r2SCAN, for the best-conducting or the mean polarisation predicts that Sr3CaPd (Pm-3m, No. 221) has a lowest plasmon energy for the most conductive or the average polarisation of 5.52 eV.
r2SCAN, for the best-conducting or the mean polarisation gives BaMg2Pd (Cmcm, No. 63) a lowest plasmon energy for the most conductive or the average polarisation of 7.77 eV.
r2SCAN, for the best-conducting or the mean polarisation predicts that CaHgGe (P6_3/mmc, No. 194) has a lowest plasmon energy for the most conductive or the average polarisation of 11.63 eV.
r2SCAN, for the best-conducting or the mean polarisation predicts that 3R-tantalum carbosulfide has a lowest plasmon energy for the most conductive or the average polarisation of 1.89 eV.
r2SCAN, for the best-conducting or the mean polarisation gives NaPo6Te2 (R-3, No. 148) (remark: above a zero of ε1 at 0.68 eV that is too damped to count) a lowest plasmon energy for the most conductive or the average polarisation of 5.38 eV.
r2SCAN, for the best-conducting or the mean polarisation predicts that SrBiI (I4/mmm) has a lowest plasmon energy for the most conductive or the average polarisation of 2.49 eV.
r2SCAN+rVV10, for the best-conducting or the mean polarisation gives CaY2Te3 (C2/m, No. 12) a lowest plasmon energy for the most conductive or the average polarisation of 1.82 eV.
r2SCAN+rVV10, for the best-conducting or the mean polarisation predicts that CsPd5BiS2 (P4/mmm, No. 123) (wavelength: 633, thickness: 10) has a lowest plasmon energy for the most conductive or the average polarisation of 10.47 eV.
r2SCAN+rVV10, for the best-conducting or the mean polarisation gives Li2Mg4Hf9N14 (P-3m1, No. 164) a lowest plasmon energy for the most conductive or the average polarisation of 1.91 eV.
r2SCAN, for the best-conducting or the mean polarisation predicts that CuAsTe (P2_1/m, No. 11) has a lowest plasmon energy for the most conductive or the average polarisation of 16.79 eV.
r2SCAN, for the best-conducting or the mean polarisation predicts that BaBi2Sb (P4_2/mmc, No. 131) has a lowest plasmon energy for the most conductive or the average polarisation of 9.86 eV.
r2SCAN, for the best-conducting or the mean polarisation gives rock-salt TiC (Fm-3m) (remark: above a zero of ε1 at 0.77 eV that is too damped to count) a lowest plasmon energy for the most conductive or the average polarisation of 11.97 eV.
r2SCAN+rVV10, for the best-conducting or the mean polarisation predicts that Re2Cu8Al5 (I4/mmm) (wavelength: 633, thickness: 10) has a lowest plasmon energy for the most conductive or the average polarisation of 19.15 eV.
r2SCAN, for the best-conducting or the mean polarisation predicts that Ca2GeAsN2 (P4mm) (wavelength: 633, thickness: 20) has a lowest plasmon energy for the most conductive or the average polarisation of 12.38 eV and a photon energy at which the imaginary part of the interband dielectric function reaches 1 (highest-conductivity polarization or polarization average) of 0.67 eV.
r2SCAN, for the best-conducting or the mean polarisation gives YCuCl (P-3m1, No. 164) a lowest plasmon energy for the most conductive or the average polarisation of 2.28 eV.
r2SCAN, for the best-conducting or the mean polarisation gives cubic antiperovskite Ni3InC (remark: above a zero of ε1 at 1.28 eV that is too damped to count) a lowest plasmon energy for the most conductive or the average polarisation of 15.15 eV.
r2SCAN, for the best-conducting or the mean polarisation gives SrCa3Pt (Amm2) (remark: above a zero of ε1 at 3.45 eV that is too damped to count) a lowest plasmon energy for the most conductive or the average polarisation of 9.60 eV.
r2SCAN+rVV10, for the best-conducting or the mean polarisation predicts that Ba2BiSb2 (Immm, No. 71) (remark: above a zero of ε1 at 1.07 eV that is too damped to count) has a lowest plasmon energy for the most conductive or the average polarisation of 10.49 eV.
r2SCAN, for the best-conducting or the mean polarisation predicts that PdSbTe (P2_13, No. 198) has a lowest plasmon energy for the most conductive or the average polarisation of 17.45 eV.
r2SCAN, for the best-conducting or the mean polarisation gives WGaAl4 (P6322) a lowest plasmon energy for the most conductive or the average polarisation of 18.04 eV.
r2SCAN, for the best-conducting or the mean polarisation gives ordered Sr0.5Ca0.5Pd (Fm-3m, No. 225) a lowest plasmon energy for the most conductive or the average polarisation of 9.53 eV.
r2SCAN, for the best-conducting or the mean polarisation predicts that Li4Pt3Bi3 (Imm2, No. 44) (wavelength: 633, thickness: 10) (remark: above a zero of ε1 at 2.58 eV that is too damped to count) has a lowest plasmon energy for the most conductive or the average polarisation of 13.90 eV.
r2SCAN, for the best-conducting or the mean polarisation predicts that Ba3Nb16O23 (Cmmm, No. 65) (remark: above a zero of ε1 at 0.61 eV that is too damped to count) has a lowest plasmon energy for the most conductive or the average polarisation of 13.22 eV.
r2SCAN+rVV10, for the best-conducting or the mean polarisation gives NaTa4O6 (P4/mmm, No. 123) (remark: above a zero of ε1 at 0.93 eV that is too damped to count) a lowest plasmon energy for the most conductive or the average polarisation of 14.16 eV.
r2SCAN, for the best-conducting or the mean polarisation predicts that BaCd3Ge2 (P6/mmm) has a lowest plasmon energy for the most conductive or the average polarisation of 10.75 eV.
r2SCAN, for the best-conducting or the mean polarisation gives antimony phosphide (Fm-3m, No. 225) a lowest plasmon energy for the most conductive or the average polarisation of 5.50 eV.
r2SCAN+rVV10, for the best-conducting or the mean polarisation predicts that LuYTe6 (Amm2, No. 38) has a lowest plasmon energy for the most conductive or the average polarisation of 16.79 eV.
PBEsol, for the best-conducting or the mean polarisation predicts that SrPt2Al2 (I4/mmm, No. 139) (wavelength: 633, thickness: 10) has a lowest plasmon energy for the most conductive or the average polarisation of 14.46 eV.
r2SCAN+rVV10, for the best-conducting or the mean polarisation gives titanium tritelluride (P2_1/m, No. 11) a lowest plasmon energy for the most conductive or the average polarisation of 17.38 eV.
r2SCAN+rVV10, for the best-conducting or the mean polarisation gives SrSnBi2 (P4/mmm) a lowest plasmon energy for the most conductive or the average polarisation of 12.59 eV.
r2SCAN, for the best-conducting or the mean polarisation gives Ca2Hg (Pnma, No. 62) (remark: above a zero of ε1 at 3.25 eV that is too damped to count) a lowest plasmon energy for the most conductive or the average polarisation of 7.53 eV.
PBEsol, for the best-conducting or the mean polarisation predicts that Pt6In2B (Fm-3m, No. 225) (wavelength: 633, thickness: 10) has a lowest plasmon energy for the most conductive or the average polarisation of 18.14 eV.